{"compound": "ordered Hf0.75Ti0.25S1.25Se0.75", "system": "neutral Se vacancy (V_Se) (site 1 of 3) in a sheet, supercell of 36 atoms", "method": "HISS", "remark": "doubtful", "conduction band minimum below the vacuum level [eV]": 4.92}
{"compound": "YTiF6", "space_group": "Fm-3m", "system": "(001) surface, 8.2 Å film", "method": "PBEsol", "ionisation energy [eV]": 3.92}
{"compound": "monoclinic O3Y2", "space_group": "C2/m, #12", "system": "Si substituting for O (Si_O) (site 3 of 5), 1 of 27 replaced", "method": "HSE06", "remark": "doubtful: the result may have an error that comes from the set-up or the analysis", "avg. dopant–NN distance (4 neighbors) [Å]": 2.661}
{"compound": "Ca3Zn", "space_group": "Pnma", "system": "(100) surface, 11.8 Å film", "method": "LDA", "near-Fermi-level density of states (DOS, window half-width ≈ 0.2 eV) [states/eV per atom]": 1.030}
{"compound": "Y2ScZn", "space_group": "P4mm", "method": "HISS", "near-Fermi-level density of states (DOS, window half-width ≈ 0.4 eV) [states/eV per atom]": 0.802}
{"compound": "Mg3ZnSe4", "space_group": "P-43m", "system": "Sb substituting for Se, 1 in 16", "method": "r2SCAN", "calculated largest energy gap near the Fermi level [eV]": 1.731, "calculated HOMO-LUMO gap [eV]": 0.000}
{"compound": "HfKO3", "space_group": "C2/m, #12", "system": "neutral K vacancy (V_K), 40-atom host supercell, chemical potentials taken from the elemental phases", "method": "PBEsol", "defect formation energy [eV]": 3.09}
{"compound": "CuH2K", "space_group": "I-42d, #122", "method": "r2SCAN", "formation energy [eV/atom]": -0.15}
{"compound": "Al3Cu2HfNiSc2", "space_group": "Amm2, #38", "method": "HISS", "calculated electronic band gap [eV]": 0.00}
{"compound": "ordered K1.5Na0.5CuP", "space_group": "Pm, #6", "system": "Cs substituting for K (Cs_K) (site 2 of 3), 1 of 12 replaced", "method": "PBEsol", "substitution energy [eV]": 0.39}
{"compound": "MoP", "space_group": "P3m1, #156", "system": "Pb substituting for Mo (Pb_Mo), 1 of 18 replaced", "method": "r2SCAN+rVV10", "near-Fermi-level density of states (DOS, window half-width ≈ 0.4 eV) [states/eV per atom]": 0.414}
{"compound": "rutile GeO2", "system": "Zn substituting for Ge (Zn_Ge), 1 of 16 replaced", "method": "r2SCAN", "a [Å]": 4.435, "c-axis length [Å]": 2.872, "avg. dopant–NN distance (6 neighbors) [Å]": 1.982, "relative change in volume per atom [%]": 1.198}
{"compound": "CaGaInPd2", "space_group": "P4/nmm, #129", "method": "WC", "remark": "doubtful: it includes the strain energy of another functional's geometry", "formation energy [eV/atom]": -0.70}
{"compound": "HgS5SeZn5", "space_group": "P3m1, #156", "system": "Cl substituting for S (Cl_S) (site 5 of 5), 1 of 20 replaced", "method": "vdW-DF2", "remark": "doubtful: it includes the strain energy of another functional's geometry", "substitution energy [eV]": 0.45}
{"compound": "Ni3Pt4Ta2", "space_group": "C2/m, #12", "system": "(001)-oriented surface, d_slab = 22.6 Å", "method": "HISS", "remark": "doubtful: it includes the strain energy of another functional's geometry", "surface energy σ [J/m2]": 2.62}
{"compound": "AsIn3P2", "space_group": "Pmn21, #31", "method": "r2SCAN", "me* [mₑ]": 0.05}